First-principles data

crystal	system	method	remark	result
W(110) (clean surface)	reaction MoCl5 → MoCl4* + Cl* at a full inhibitor layer of octylphosphonic acid (bound by OctPO3H2 → PC8H18O3* + ½ H2; 5.4 per nm²), less one molecule per cell,, 1.48 nm² cell, gas at 10 Pa	transition-state theory on optB88-vdW//r2SCAN+rVV10	not checked against measurements; an inhibitor lifts off the surface, over an unknown barrier; from a constrained structure, not a true saddle; includes a rearrangement of the surface; other bonds change too; the inhibitors move aside, over an unknown barrier; the reference layer relaxed to a lower form; the top may be a constrained point on the way into the layer; the top may be too high; with estimated vibrations	common logarithm of the rate coefficient for the reverse process (per second) at 400 °C -8.5; log10 of the reactive uptake coefficient at 400 °C -5.2
hydroxylated m-HfO₂(1̄11) (2.3 terminal OH/nm², 2.3 bridging OH/nm²)	reaction [C4H9S]* + HfCl4 → Cl* + [C4H9S]HfCl3 at a full inhibitor layer of butanethiol (bound by BuSH + OH* → C4H9S* + H2O; 3.8 per nm²), less one molecule per cell,, 1.31 nm² cell	optB88-vdW//r2SCAN+rVV10	not checked against measurements	ΔE, separated reactants → separated products 0.70 eV
TiN(100) (clean surface)	tricarbonyl(trimethylenemethane)ruthenium adsorbed on a full inhibitor layer of benzaldehyde (bound by benzaldehyde → benzaldehyde*; 2.2 per nm²), less one molecule per cell,, 1.78 nm² cell, gas at 10 Pa	transition-state theory on rev-vdW-DF2//r2SCAN+rVV10	not checked against measurements; with estimated vibrations	log10(θ) at adsorption-desorption equilibrium for the intact molecule, 250 °C, reactions ignored -7.8
Cu(100) (clean surface)	reaction HfCl4 → HfCl3* + Cl* at a full inhibitor layer of butanethiol (bound by BuSH → C4H9S* + ½ H2; 5.9 per nm²), 1.01 nm² cell, gas at 10 Pa	transition-state theory on rev-vdW-DF2//r2SCAN+rVV10	not checked against measurements; an inhibitor lifts off the surface, over an unknown barrier; includes a rearrangement of the surface; the inhibitors move aside, over an unknown barrier; with estimated vibrations	log10 of the forward rate constant from the adsorbed state (s⁻¹) at 250 °C -5.2
amorphous SiO2 with 4.1 OH per nm²	H2 adsorbed on a full inhibitor layer of CF3COOH (bound by CF3COOH + OH* → C2O2F3* + H2O; 3.4 per nm²), 1.45 nm² cell	transition-state theory on HSE06-D3(BJ)//r2SCAN+rVV10	r2SCAN+rVV10 missed its lab check on layers' densities and losses; one patch of a glass that a learned potential made; the slab has a lower form	Arrhenius E_des for intact molecular desorption at 250 °C 0.02 eV; log10(k_des/s⁻¹) for molecular desorption at 150 °C 12.4; log10(k_des/s⁻¹) for molecular desorption at 250 °C 12.5; log10(k_des/s⁻¹) for molecular desorption at 350 °C 12.5; log10(k_des/s⁻¹) for molecular desorption at 450 °C 12.5
(2×2) oxygen-covered Ru(0001) surface (¼ ML in threefold hcp sites)	reaction MoCl5 → MoCl4* + Cl* at a full inhibitor layer of (dimethylamino)trimethylsilane (bound by SiMe3(NMe2) → SiC3H9* + C2H6N*; 1.1 per nm²), 1.76 nm² cell	r2SCAN+rVV10	not checked against measurements; the inhibitors move aside, over an unknown barrier	apparent barrier (transition state vs. separated reactants) -3.91 eV; energy barrier with respect to the adsorbed state 0.40 eV; increase in TS energy caused by the inhibitor, relative to the uninhibited surface, each at its best site 0.30 eV; reaction energy from the separated reactants to the adsorbed products -4.82 eV